Computed values

Formula & Symmetry & System & Theory & Remark & Density of states within about 0.2 eV of the Fermi energy [states/eV per atom] \\
\hline
RuAl6Si2 (10-10) & P-62m & 5.8 Å thick film & WC & - & 0.301 \\
LaAuZn2In & I-4m2 & (100) surface, 6.5 Å film & HSE06 & doubtful & 0.604 \\
Ru3RhPt2 & P3m1 & - & r²SCAN+D3(BJ) & - & 1.023 \\
Mg2Au4AgAl (11-20) & R-3m & 6.8 Å thick film & HSE06 & - & 0.321 \\